DFT results

Within DFT (PBEsol), Na$_4$H$_2$O$_2$BrCl (Pm) (-1% strain applied along the [010] axis) (remark: without LO-TO splitting) is found to have a highest zone-center phonon frequency of 3619 cm⁻¹.
Within DFT (PBEsol), CsKTe (P4$_2$/mmc) is found to have an elastic Debye temperature of 103.3 K.
Within DFT (PBEsol), Cu$_3$AsTe$_2$Se$_2$ (C2) is found to have a density of states within about 0.2 eV of the Fermi level of 0.364 states/eV per atom, a shear modulus (Hill average) of 20.96 GPa, a Young's modulus (Hill average) of 56.84 GPa, a Poisson's ratio (Hill average) of 0.356, a longitudinal speed of sound in a polycrystal of 3.941 km/s and a transverse speed of sound in a polycrystal of 1.863 km/s.
Within HSE06 hybrid DFT, Ba5Te3SSe (Cm) is found to have a shortest distance from Ba to its first shell of neighbours of 3.273 Å and a longest distance from Ba to its first shell of neighbours of 3.518 Å.
Within SevenNet-0+D3(BJ) (machine-learned potential), Zr$_2$S$_4$Br$_3$Cl (P1) is found to have a volume of 24.4 Å³ per atom.
MgZnCuInS$_4$ (I$\bar{4}$) (strained +4.5% in shear between [001] and [110]) was studied in r2SCAN meta-GGA (remark: without LO-TO splitting), where its highest zone-center phonon frequency equals 355 cm⁻¹.
ZnCd$_3$SeTe$_3$ (Pmm2) was studied in r2SCAN meta-GGA (remark: doubtful: two programs disagree under PBEsol), where its mean electronic relative permittivity equals 7.444 and its long-wavelength refractive index (mean over directions) equals 2.728.
Ti$_2$PdCoZn$_2$In$_2$ (P$\bar{4}$m2) was studied in HSE06 hybrid DFT, where its volume equals 15.6 Å³ per atom.
HfNbTi$_2$N$_2$ (Pm) (same cell size and shape as HfZrTi$_2$N$_2$) was studied in optB88-vdW, where its density of states within about 0.2 eV of the Fermi level equals 0.505 states/eV per atom.
Within HSE12s, ScMnFe$_4$ (F$\bar{4}$3m) is found to have a density of states within about 0.4 eV of the Fermi level of 0.553 states/eV per atom, a spin polarisation near the Fermi level of -29.57 % and a largest spin moment on one atom of 4.459 μB.
Within AM05, MgCuSi (P4/nmm) is found to have a formation energy of -0.16 eV per atom.
Within r2SCAN meta-GGA, InAl$_4$PAs$_4$ (R3m) is found to have a lowest optical phonon at the zone centre (negative if imaginary) of 43.30 cm⁻¹, a mean lattice thermal conductivity at 300 K of 25.52 W/(m K), a lattice thermal conductivity across the c axis at 300 K of 32.82 W/(m K) and a mean lattice thermal conductivity at 300 K with a single isotope of each element of 25.54 W/(m K).
Within SevenNet-0+D3(BJ) (machine-learned potential), KAgSnF$_6$ (P312) (remark: without LO-TO splitting) is found to have a highest zone-center phonon frequency of 515 cm⁻¹.
Within r2SCAN meta-GGA, YAsO$_3$ (R3m) is found to have a lattice constant a of 6.092 Å, a lattice constant c of 8.113 Å, a density of 4.047 g/cm³ and a mean distance to the nearest neighbour of 1.875 Å.
NiAu$_3$In$_2$ (P$\bar{3}$m1) was studied in r2SCAN meta-GGA, where its density of states within about 0.2 eV of the Fermi level equals 0.316 states/eV per atom.
Zn2Sn2GeO8 (C2) was studied in r2SCAN meta-GGA, where its mean electronic relative permittivity equals 3.895 and its long-wavelength refractive index (mean over directions) equals 1.974.
Within TM, K$_2$Na$_2$TiTe$_4$ (C222) is found to have a calculated band gap of 1.45 eV.
Within r2SCAN meta-GGA, Ta$_2$WMo (P4/mmm) is found to have a resistivity times mean free path, ρλ (in the basal plane) of 6.599 10⁻¹⁶ Ω m² and a resistivity times mean free path, ρλ (along c) of 7.022 10⁻¹⁶ Ω m².
Within rVV10, RbHI2 (C2/c) is found to have a calculated smallest direct gap of 3.637 eV.
Within MACE-MPA-0 (machine-learned potential), NiPdAu2Sb8 (I4/mmm) (remark: without LO-TO splitting) is found to have a highest zone-center phonon frequency of 132 cm⁻¹.
Within SCAN, Ca$_2$MgTe$_3$ (P$\bar{3}$m1) is found to have a formation energy of -1.52 eV per atom.
HfSc3Ir2 (Fmm2) (on the lattice of HfSc3Co2) was studied in SevenNet-0 (machine-learned potential) (remark: without LO-TO splitting), where its highest zone-center phonon frequency equals 198 cm⁻¹.
Co6ZnGaSi4 (P6/mmm) was studied in r2SCAN meta-GGA (remark: doubtful), where its volume equals 12.7 Å³ per atom.
Within DFT (PBEsol), V$_2$AuCu (P4mm) is found to have a calculated band gap of 0.00 eV.
In$_2$PdNi (P4/mmm) was studied in HISS (remark: without LO-TO splitting), where its highest zone-center phonon frequency equals 194 cm⁻¹.
Within r2SCAN meta-GGA, ScO2 (C2/m) (remark: without LO-TO splitting) is found to have a highest zone-center phonon frequency of 964 cm⁻¹.
Within DFT (PBEsol), Pb$_2$Ge$_3$C (Imm2) (remark: without LO-TO splitting) is found to have a highest zone-center phonon frequency of 607 cm⁻¹.
Within r2SCAN meta-GGA, Cu$_2$ZnIn$_2$Se$_5$ (Cm) is found to have a density of 5.601 g/cm³, a mean distance to the nearest neighbour of 2.454 Å, a lattice constant a of 21.27 Å, a lattice constant b of 4.104 Å, a lattice constant c of 5.763 Å and a β of the conventional cell of 105.7 °.
Within rVV10, Ag$_2$Ga$_2$S$_3$Te (P3m1) (same cell size and shape as In$_2$Ga$_2$S$_3$Te) (remark: without LO-TO splitting) is found to have a highest zone-center phonon frequency of 306 cm⁻¹.
Within DD-PBE0, 4H-SnS$_2$ is found to have a calculated smallest direct gap of 2.470 eV. Measurements on SnS2 (CdI2 type, P-3m1) find a smallest direct gap of 2.88 eV (single crystal, forbidden direct transitions, optical absorption).
RbTl$_2$TaO$_4$ (Cm) was studied in HSE06 hybrid DFT, where its lowest optical phonon at the zone centre (negative if imaginary) equals 12.50 cm⁻¹.
YTiN2 (C2/m) was studied in r2SCAN meta-GGA, where its calculated band gap equals 0.00 eV.